First-principles data

formula  space group  case  functional  remark  result
Ta₈Mo  I4/mmm  point defect Hᵢ[0], 27-atom cell, μi = μi(pure element)  rev-vdW-DF2  doubtful: it includes the strain energy of another functional's geometry  formation energy -0.39 eV
VIr₃In₂  P4/mmm  -  vdW-DF-cx  -  density of states within about 0.2 eV of the Fermi level 0.684 states/eV per atom